First-principles data

Calculations on Amm2 BaTiO3(010) on I4/mmm Bi2O2Se(103) with r2SCAN+rVV10 with HSE06 band edges yield a valence-band edge of BaTiO3 above that of Bi2O2Se of -1.73 eV. Calculations on rhombohedral AgInO2(01-12)/tetragonal LaSF(001) with r2SCAN+rVV10 with HSE06 band edges yield a valence-band edge of AgInO2 above that of LaSF of 0.43 eV and a conduction-band edge of AgInO2 above that of LaSF of -0.31 eV. Calculations on orthorhombic InPO4(011)/HfO2(010) [Pbca] with r2SCAN+rVV10 with HSE06 band edges yield a valence-band edge of InPO4 above that of HfO2 of 0.98 eV and a conduction-band edge of InPO4 above that of HfO2 of -0.50 eV. Calculations on I-42d CdSnAs2(100) on P-4m2 AlInAs2(001) [zincblende (100)], fit 4 with r2SCAN+rVV10 with HSE06 band edges (remark: not checked against measurements) yield a valence-band edge of CdSnAs2 above that of AlInAs2 of 0.26 eV and a conduction-band edge of CdSnAs2 above that of AlInAs2 of -0.94 eV. With r2SCAN+rVV10 with HSE06 band edges, we obtain for orthorhombic MoO3(100)/cubic K2O(111) a valence-band edge of MoO3 above that of K2O of -2.34 eV and a conduction-band edge of MoO3 above that of K2O of -2.35 eV. With r2SCAN+rVV10 with HSE06 band edges, we obtain for tetragonal CdZnTe2(100) [zincblende (110)]/cubic CdSe(110) (remark: not checked against measurements) a valence-band edge of CdZnTe2 above that of CdSe of 0.75 eV and a conduction-band edge of CdZnTe2 above that of CdSe of 0.89 eV. With r2SCAN+rVV10 with HSE06 band edges, we obtain for tetragonal ZnCN2(100)/tetragonal Si3Ge(210) [diamond structure (310)] a valence-band edge of ZnCN2 above that of Si3Ge of -2.23 eV and a conduction-band edge of ZnCN2 above that of Si3Ge of 1.87 eV. Calculations on cubic InP(111)A/cubic GaAs(111)B, lattice match 3 with r2SCAN+rVV10 (remark: not checked against measurements) yield a valence-band edge of InP above that of GaAs of -0.23 eV and a conduction-band edge of InP above that of GaAs of -0.10 eV. Experimentally, the interface of InP with GaAs has a conduction band offset of 0.43 eV (in size).